Calculations on RuV₂O₆ (ruthenium vanadium oxide) in P4₂/mnm with r2SCAN+U yield a net moment of 0.44 μB per atom. Calculations on Mn₃InGaAs₄ (manganese indium gallium arsenide) in P3m1 with r2SCAN+rVV10 yield a net moment of 1.21 μB per atom. With r2SCAN+U, we obtain for Ti₂SnRu₃O₁₂ (titanium tin ruthenium oxide) in I4₁md a net moment of 0.00 μB per atom. With r2SCAN, we obtain for intermetallic La₅Al₁₂ in I4̄m2 a net moment of 0.00 μB per atom. Calculations on CaHg₂O₃ (calcium mercury oxide) in P6₃/mcm with r2SCAN yield a net moment of 0.00 μB per atom. Calculations on CoPd₅Si₂ (cobalt palladium silicide) in Pmn2₁ with r2SCAN yield a net moment of 0.00 μB per atom. With r2SCANh, we obtain for Cs₈In₆Si₇O₂₆ in P1 a net moment of 0.00 μB per atom. With r2SCAN, we obtain for Ca₂AlF₇ (calcium aluminum fluoride) in Pnma a net moment of 0.00 μB per atom. With r2SCAN, we obtain for cryolite (Na₃AlF₆) a net moment of 0.00 μB per atom. With r2SCAN, we obtain for Ag₂HfO₃ (silver hafnium oxide) in R3̄c a net moment of 0.00 μB per atom. With r2SCAN, we obtain for Cu₃MoO₆ (copper molybdenum oxide) in C2/c a net moment of 0.00 μB per atom. Calculations on intermetallic Mn₂IrPt in P4/mmm with r2SCAN yield a net moment of 0.00 μB per atom. Calculations on Ba₂Cu₅O₁₀ (barium copper oxide) in P2/m with r2SCAN yield a net moment of 0.06 μB per atom. With r2SCAN, we obtain for TlCuFe₂Se₂S₂ in Pm a net moment of 0.00 μB per atom. With r2SCAN, we obtain for intermetallic RuCuZn₂ in Cmcm a net moment of 0.00 μB per atom. With r2SCAN, we obtain for Na₃Ni₂O₆ (sodium nickel oxide) in C2/m a net moment of 0.09 μB per atom.